Computed values

DFT (r2SCAN) predicts that Mn3Cr3S8 in R-3m has a site-projected magnetic moment of Cr of 2.77 μ_B.